Computed values

With HSE06, we obtain for a Cl_F center (next to 1 Zn) in F₄Fr₂Zn [I4/mmm] (1 out of 20) a calculated maximum gap around the Fermi energy of 6.053 eV and a calculated HOMO-LUMO energy gap ΔE_HL of 6.053 eV. Calculations on Cl₄FePd [I4̄] with TM yield a calculated maximum gap around the Fermi energy of 0.212 eV and a calculated HOMO-LUMO energy gap ΔE_HL of 0.131 eV.